Computed values

Pm-3m CsCl(110) on Amm2 BaTiO3(010) / r2SCAN+rVV10 / W_sep 0.782 J m⁻² / closest atomic contact across the interface 2.92 Å / interface dipole potential step ΔV -1.45 eV
Nb(110) on Ca-terminated orthorhombic perovskite-type CaZrO₃(010) / r2SCAN+rVV10 (remark: this method failed a lab check: a work of adhesion's change between two substrates) / W_sep 1.49 J m⁻² / min(W_sep, 2γ_metal) 1.49 J m⁻² / θc 113 degrees
P41212 SiO2(100) on Fm-3m CaO(100), fit 2 / r2SCAN+rVV10 with HSE06 band edges / valence-band edge of SiO₂ above that of CaO -1.48 eV / conduction-band edge of SiO₂ above that of CaO 0.766 eV
LaGaO₃(110)/BiGaO₃(010) / r2SCAN+rVV10 / W_sep 1.03 J m⁻² / closest atomic contact across the interface 2.13 Å / interface dipole potential step ΔV 0.753 eV
vertical SnS₂/MoSi₂N₄ heterostructure of monolayers / HSE06 with r2SCAN's spin-orbit shift / theoretical energy gap of MoSi₂N₄ 2.40 eV / theoretical energy gap of SnS₂ 2.46 eV
Be₂Ni₂RuTh (Cmmm), (110) facet, treated as non-magnetic / DFT (r2SCAN) / γ_surf 2.16 J m⁻²
SiO₂(100) (I4̄2d)/Bi₂Ti₄O₁₁(100) / r2SCAN+rVV10 / W_sep 0.285 J m⁻² / closest atomic contact across the interface 1.63 Å / interface dipole potential step ΔV 0.893 eV
Ti(0001)/Si(111) / r2SCAN+rVV10 with HSE06 band edges (remark: this method failed a lab check: a barrier's change between two metals on one substrate) / electron Schottky barrier 0.331 eV / hole Schottky barrier 0.784 eV; vs experiment: Ti on Si: Schottky barrier for electrons = 0.5 eV ((111) face, n-type), Schottky barrier for holes = 0.61 eV (p-type)